DFT results

When Hf2O7Sr3 (Ccce, no. 68) is calculated with DFT-r2SCAN, the mh* along b is 1.3 mₑ, the c-axis hole effective mass is 4.1 mₑ and the hole effective mass along a is 5.3 mₑ.

We ran r2SCAN+rVV10 on C15H11BrO3S (P-1, no. 2) and found that its effective mass of holes at 4° to the c-axis is 8.2 mₑ and its hole eff. mass (6° from bc-plane normal) is 37 mₑ.

When ordered In1.5Al0.5F3 (Fmmm, no. 69) is calculated with DFT-r2SCAN, the hole effective mass along a is 0.33 mₑ, the mh* along b is 0.95 mₑ and the c-axis hole effective mass is 12 mₑ.

We ran r2SCAN+rVV10 on ordered Bi2Se2.5S0.5 (C2/m, no. 12) and found that its mh* along b is 0.49 mₑ, its effective mass of holes at 4° to the c-axis is 0.79 mₑ and its hole eff. mass (4° from bc-plane normal) is 2.4 mₑ.

We ran r2SCAN+rVV10 on ordered Ga0.5Al0.5Te (P-6m2, no. 187) and found that its valence-band hole effective mass within the ab plane is 1.1 mₑ and its c-axis hole effective mass is 0.15 mₑ.

We ran DFT-r2SCAN on Ti3Pt4Sb4 (I-42m) and found that its valence-band hole effective mass within the ab plane is 0.56 mₑ and its c-axis hole effective mass is 6.8 mₑ.

We ran r2SCAN+rVV10 on C9H13NO5 (P-1, no. 2) and found that its hole effective mass mh* at 3° from [010] is 4.1 mₑ, its effective mass of holes at 7° to the c-axis is 22 mₑ and its hole eff. mass (4° from bc-plane normal) is 38 mₑ.

When C29H20CoN2O3P (C2, no. 5) is calculated with r2SCAN+rVV10, the mh* along b is 18 mₑ.

When Li2O4TiV (P2/m, no. 10) is calculated with r2SCAN+U, the mh* along b is 2.1 mₑ and the effective mass of holes in the [101] direction is 3.9 mₑ.

When Ba2YGaS5 (Cmc21) is calculated with r2SCAN+rVV10, the mh* along b is 0.85 mₑ, the hole effective mass along a is 1.9 mₑ and the c-axis hole effective mass is 2.3 mₑ.

When Tl2CaBr4 (Pbam) is calculated with r2SCAN+rVV10, the hole effective mass along a is 0.59 mₑ, the c-axis hole effective mass is 0.61 mₑ and the mh* along b is 3.3 mₑ.

When NiAs-type MnSe (P63/mmc, no. 194) is calculated with DFT-r2SCAN, the valence-band hole effective mass within the ab plane is 0.32 mₑ and the c-axis hole effective mass is 0.65 mₑ.